First-principles data

According to DFT-r2SCAN, a Zn atom (bonded to 4 O; 3.35 Å from the defect) at an O vacancy holding one H (charge +1; as H on metal; the missing O was bonded to 1 In, 1 Ga and 1 Zn; nearest metals Ga at 1.5 Å, Zn at 2.4 Å, In at 3.3 Å, Zn at 3.4 Å and Zn at 3.4 Å) in a-InGaZnO4 (low density, 5.24 g/cc) (remark: not checked against measurements; a learned potential made the glass; without the cell's charged background, about 0.2 eV higher per unit of positive charge; with the core hole its sign may differ) has an initial-state contribution to the Zn 1s binding energy shift from the average over Zn atoms in the defect-free film of 0.34 eV and a defect-induced initial-state shift in the Zn 1s binding energy of the same atom of 0.28 eV.